Calculated properties

Formula, Case, Functional, Remark, Thermochemical threshold energy at 0 K [eV]
gas-phase dissociative electron attachment e⁻ + SnMe3(vinyl) → SnMe3⁻ + C2H3, -, CCSD(T)//ωB97X-D3(BJ), not checked against measurements, 1.74
gas-phase dissociative ionization e⁻ + TiCl3(OMe) → TiCl2(OMe) + Cl⁺ + 2 e⁻, -, r²SCAN-D4//ωB97X-D3(BJ), not checked against measurements, 17.31
gas-phase dissociative electron attachment e⁻ + SiEt3 → SiEt2⁻ + C2H5, -, CCSD(T)//ωB97X-D3(BJ), not checked against measurements, 1.94
gas-phase ion-pair formation e⁻ + Sn(CH2tBu)Cl3 → SnCl3⁻ + CH2tBu⁺ (rearranged) + e⁻, -, ωB97M-V//ωB97X-D3(BJ), not checked against measurements, 5.19
gas-phase electron-impact dissociative ionization PbOF + e⁻ → O⁺ + PbF + 2e⁻, -, B2GP-PLYP-D3(BJ)//ωB97X-D3(BJ), not checked against measurements, 16.29
O⁻ + AsCl₂⁺ ion-pair channel of gas-phase AsOCl₂ under electron impact, -, PBE0-D3(BJ)//ωB97X-D3(BJ), not checked against measurements, 10.54
gas-phase electron-impact dissociative ionization POCl₂ + e⁻ → O⁺ + PCl₂ + 2e⁻, -, ωB97M-V//ωB97X-D3(BJ), not checked against measurements, 18.57
gas-phase dissociative electron attachment e⁻ + GeH3(NEtMe) → GeH2(NEtMe)⁻ + H, -, r²SCAN-D4//ωB97X-D3(BJ), not checked against measurements, 1.73
F⁻ + Nb channel in DEA to gaseous NbF, -, PBE0-D3(BJ)//ωB97X-D3(BJ), not checked against measurements, 2.47
"process e⁻ + C₂HCl₃ → CCl₂ + CHCl⁻ (dissociative attachment, gas phase)", parent molecule: trichloroethylene, CCSD(T)//ωB97X-D3(BJ), not checked against measurements, 4.51
"e + AsCl₂(NCO) → NCO + AsCl₂+ + 2e (dissociative ionization, gas phase)", -, r²SCAN-D4//ωB97X-D3(BJ), not checked against measurements, 11.80
capture of a free electron by vapor-phase AsCl₂(NCO) with dissociation to AsCl₂⁻ + NCO, -, PBE0-D3(BJ)//ωB97X-D3(BJ), not checked against measurements; a ground state's spin is unsure, 1.56